Formula, Symmetry, Case, Method, Volume per atom [Å^3/atom]
trigonal SnAl2MgO6, "P-3m1, trigonal", external pressure of 1.5 GPa, PBEsol+D3, 11
monoclinic Ni4Hf8As3P, "Cm, monoclinic", +1.5% (001) biaxial strain, r2SCAN meta-GGA, 17
monoclinic SnSi3O8, "P2/m, monoclinic", -, GGA-PBEsol, 9
trigonal Cd3MgSe2Te2, "P3m1, trigonal", -, GGA-PBEsol, 31
SnGe5S6, P2/m, -, r2SCAN meta-GGA, 20
rhombohedral Ga2In2BN5, "R3m, rhombohedral", -, GGA-PBEsol, 12
hexagonal CrZrN2, "P-6, hexagonal", -, rev-vdW-DF2, 11
rhombohedral SnSc2CdO6, "R3, rhombohedral", +1% strain applied along the [0001] axis, GGA-PBEsol, 12